DFT results

| Crystal | Space group | Method | Result |
|---|---|---|---|
| K2PtTe | P63/mmc | r²SCAN+rVV10 | cell volume per atom 28.2 Å³ per atom |
| Tc3W(1 1 2) slab | P42/mmc | r²SCAN | surface energy 2.97 J m⁻² |